Simulation summary

amorphous SiO2 with 4.1 OH per nm², reaction AcOH → OAc* + H* (by O-H scission, opening one of the surface's Si-O bonds; AcOH = acetic acid), 1.45 nm² cell | r2SCAN+rVV10 (remark: not checked against measurements; one patch of a glass that a learned potential made; the slab has a lower form) | reaction energy (from the separated reactants to the adsorbed products) -0.92 eV
the reaction TiCl* + H* → Ti* + HCl* on Si-terminated C54-TiSi2(111) | RPBE//rev-vdW-DF2 (remark: this method puts whole depositions too far uphill) | reaction energy (each species adsorbed separately) 2.06 eV